Calculated properties

Task: estimate the PBEsol result for ordered Zr₂Te₂.₅S₀.₅ (C2/m, No. 12).
Answer: formation energy -1.08 eV atom⁻¹

Q: What does PBEsol give for KLi2InF6 (R-3)?
A: The formation energy is -2.78 eV atom⁻¹.

Task: estimate the PBEsol result for KCuIn₂Se₄ (I4̄2m, No. 121).
Answer: formation energy -0.51 eV atom⁻¹

Task: estimate the vdW-DF-cx result for MoP2 (Pa-3).
Answer: formation energy 0.22 eV atom⁻¹

Task: estimate the PBEsol result for TaWCSi (R3m).
Answer: formation energy -0.19 eV atom⁻¹

Task: estimate the r2SCAN+rVV10 result for CaInBr₃ (Pnma, No. 62) (remark: doubtful: it includes the strain energy of another functional's geometry).
Answer: formation energy -1.86 eV atom⁻¹

Task: estimate the PET-OMat-S (machine-learned potential) result for TiZrPtS₆ (P3m1, No. 156) (remark: doubtful: it includes the strain energy of another functional's geometry).
Answer: formation energy -1.05 eV atom⁻¹

Q: What does SCAN+rVV10 give for MnCo3Pd (Imm2) (remark: doubtful: it includes the strain energy of another functional's geometry)?
A: The formation energy is 0.08 eV atom⁻¹.

Q: What does HSE06 give for RuAuP (F4̄3m, No. 216) (remark: doubtful: it includes the strain energy of another functional's geometry)?
A: The formation energy is 0.03 eV atom⁻¹.

Task: estimate the r2SCAN result for TaPd7 (I4/mmm).
Answer: formation energy -0.33 eV atom⁻¹

Task: estimate the SCAN+rVV10 result for BaV₄O₆ (P4/mmm, No. 123).
Answer: formation energy -2.70 eV atom⁻¹

Task: estimate the vdW-DF-cx result for C₂HgN₂O₂ (Cmce, No. 64).
Answer: formation energy 0.37 eV atom⁻¹
Experiment gives C2HgN2O2 (Cmce) a formation enthalpy of 268 kJ/mol (298 K).

Task: estimate the PBEsol result for Ta2Cu2C (R-3m).
Answer: formation energy -0.16 eV atom⁻¹

Task: estimate the r2SCAN result for Cd₇S₆Te (R3̄m, No. 166).
Answer: formation energy -0.64 eV atom⁻¹

Task: estimate the r2SCAN result for CSe₂ (P3̄m1, No. 164) (remark: doubtful: it includes the strain energy of another functional's geometry).
Answer: formation energy 1.47 eV atom⁻¹

Task: estimate the MACE-MPA-0 (machine-learned potential) result for AgCoS₂ (P6₃/mmc, No. 194).
Answer: formation energy -0.26 eV atom⁻¹

Task: estimate the r2SCAN result for ordered Zr₀.₅Ti₀.₅NiSi (P4̄m2, No. 115).
Answer: formation energy -0.83 eV atom⁻¹

Q: What does BEEF-vdW give for Cu2MoO4 (C2/c) (remark: doubtful: it includes the strain energy of another functional's geometry)?
A: The formation energy is -1.32 eV atom⁻¹.

Task: estimate the SCAN result for ZrPdAuIn (F4̄3m, No. 216) (remark: doubtful: it includes the strain energy of another functional's geometry).
Answer: formation energy -0.75 eV atom⁻¹

Task: estimate the rev-vdW-DF2 result for Ti2PSe2 (R-3m).
Answer: formation energy -1.19 eV atom⁻¹

Q: What does WC give for TlLaIn₂Cl₆ (R3, No. 146) (remark: doubtful: it includes the strain energy of another functional's geometry)?
A: The formation energy is -1.45 eV atom⁻¹.

Task: estimate the r2SCAN result for CaCuOSe (P4/nmm, No. 129).
Answer: formation energy -1.27 eV atom⁻¹

Task: estimate the HSE06 result for Cr₂TaHfC₄ (P2/m, No. 10) (remark: not the ground state).
Answer: formation energy -0.29 eV atom⁻¹

Task: estimate the HSE06 result for Hg5CdS3Se3 (P3m1) (remark: doubtful: it includes the strain energy of another functional's geometry).
Answer: formation energy -0.33 eV atom⁻¹

Task: estimate the AM05 result for LiBa4Bi3O12 (Im-3m) (remark: doubtful: it includes the strain energy of another functional's geometry).
Answer: formation energy -1.78 eV atom⁻¹

Task: estimate the LDA result for Sc₄NiIn₃ (P4/mmm, No. 123) (spins ferromagnetic) (remark: doubtful: it includes the strain energy of another functional's geometry).
Answer: formation energy -0.52 eV atom⁻¹

Task: estimate the MACE-MPA-0 (machine-learned potential) result for Na₄TeO₅ (I4, No. 79).
Answer: formation energy -1.64 eV atom⁻¹

Task: estimate the PBEsol result for ordered Hf₀.₇₅Ti₀.₂₅RhAs (Pm, No. 6).
Answer: formation energy -1.01 eV atom⁻¹

Q: What does PBEsol give for Ti₆IrBi (Pm3̄, No. 200)?
A: The formation energy is -0.37 eV atom⁻¹.

Q: What does MS1 give for ordered TaTe₀.₂₅S₁.₇₅ (R3m, No. 160) (remark: doubtful: it includes the strain energy of another functional's geometry)?
A: The formation energy is -0.92 eV atom⁻¹.

Q: What does LDA give for ordered Cd₀.₅Hg₀.₅Se₀.₇₅Te₀.₂₅ (P3m1, No. 156) (remark: doubtful: it includes the strain energy of another functional's geometry)?
A: The formation energy is -0.30 eV atom⁻¹.

Task: estimate the r2SCAN result for MnPt₇ (R3̄m, No. 166).
Answer: formation energy -0.28 eV atom⁻¹